DFT results

Compound	Space group	System	Theory	Remark	Result	measured
HfAl₃C₃	P6₃/mmc	-	DFT-r2SCAN	-	incompressibility 198 GPa	-
GaAl3N4	R3m	temperature: 300, grain: 20	DFT-r2SCAN	-	c-axis κ_lat at 300 K from first-principles Boltzmann transport (r²SCAN) 75.39 W/m-K	-
ordered ScTa₀.₁Nb₀.₉O₄	C2	-	DFT-r2SCAN	-	incompressibility 202 GPa	-
LiCaCuSiS₄	P3₁	-	DFT-r2SCAN	-	mass density 2.78 g/cm3; signed distance to the hull of all other phases (positive above) 31 meV/atom; cohesive energy (E_coh) 4.25 eV per atom	-
ScZr₃C₃O	P4/mmm	-	DFT-r2SCAN	-	formation energy per atom -1.52 eV per atom	-
ScAl₁₆N₁₇	Cmc2₁	-	DFT-r2SCAN	-	net magnetization 0.00 Bohr magnetons per atom	-
Zn₃Se₂Cl₂	P4̄m2	-	DFT-HSE06	-	formation energy per atom -1.06 eV per atom	-
Ge₇Te₈	Fm3̄m	-	DFT-r2SCAN	-	formation energy per atom 0.02 eV per atom	-
RePt₂(011̄1) surface	P3̄m1	-	DFT (LDA)	-	electron work function 5.68 eV	-
stannite Cu2CdSiTe4	I-42m	temperature: 300	DFT-r2SCAN	-	c-axis κ_lat at 300 K from first-principles Boltzmann transport (r²SCAN) 4.28 W/m-K	-
MgNi3Rh3P4	P-6m2	(20-21) surface, no spin	DFT-r2SCAN	-	surface formation energy 1.26 J m-2	-
TlEu₆Ag₃Te₁₄(112̄0) surface	P6₃/mcm	-	r2SCAN+rVV10	-	surface formation energy 0.54 J m-2	-
TlBiHf₂(BO₃)₄	P1̄	-	r2SCAN, harmonic	-	frequency of the lowest-lying optic mode at the Brillouin-zone centre (r²SCAN, imaginary taken as negative) 23 cm⁻¹; highest optical phonon frequency at the Gamma point calculated with r2SCAN without LO/TO splitting 1378 cm⁻¹; softest cell-doubling zone-boundary phonon in r2SCAN (imaginary frequencies given as negative) -64 cm⁻¹; largest imaginary phonon frequency (r2SCAN, given as negative, 0 if none) -64 cm⁻¹; maximum phonon energy ħω_max (r²SCAN) 1429 cm⁻¹	-
antimony(III) telluride(001) surface	Pnma	-	r2SCAN+rVV10	-	surface formation energy 0.18 J m-2	-
GaPSe₂S₂	C2	-	r2SCAN+rVV10	-	atomic volume 24.0 Å³ per atom	-
beryllium orthovanadate(112̄0) surface	R3	-	DFT-r2SCAN	may be polar	surface formation energy 1.04 J m-2	-
manganese(II) selenide	P6₃/mmc	-	DFT-r2SCAN	-	calculated energy band gap 1.25 eV	MnSe (NaCl type, Fm-3m): band gap 2.5 eV
BeSnO3	Cmcm	-	DFT-r2SCAN	-	ε_elec from r2SCAN 3.59	-
BaB2Se6	Cmce	temperature: 300, bands: hse06, carriers: holes, doping: 19	perturbation theory (r2SCAN)	-	ε∞ used in AMSET 5.9	-
ZnGaON	Pmc2₁	-	Boltzmann equation in r2SCAN	-	relative coherence contribution to the lattice thermal conductivity at 300 K (BTE, r2SCAN) 0.34 %; ratio of κL in the most conductive direction to that in the least conductive at 300 K (Boltzmann transport, r²SCAN) 1.34; worst-direction phonon thermal conductivity kph at 300 K (Boltzmann transport, r2SCAN) 32.28 W/m-K; ⟨Γ/ω⟩ (phonon BTE, r2SCAN, 300 K) 0.95 %; average lattice thermal conductivity at 300 K from the Boltzmann transport equation with r2SCAN 38.24 W/m-K	-
NaAgIn₂Se₄	R3̄m	-	DFT-HSE06	-	calculated min. direct gap 0.94 eV	-
NbMo₂Tc₃	P3̄m1	-	r2SCAN+rVV10	-	mass density 10.51 g/cm3; signed distance to the hull of all other phases (positive above) 59 meV/atom; cohesive energy (E_coh) 6.50 eV per atom; electronic density of states at the Fermi level N(EF) 0.90 per eV per atom	-
Ga₉ON₇	P3m1	-	r2SCAN, from the optical spectrum	-	Drude plasma frequency 2.45 eV	-
HfNb₂Cu	P4/nmm	-	DFT-r2SCAN	-	mass density 10.23 g/cm3; signed distance to the hull of all other phases (positive above) 21 meV/atom; cohesive energy (E_coh) 5.85 eV per atom; electronic density of states at the Fermi level N(EF) 0.96 per eV per atom	-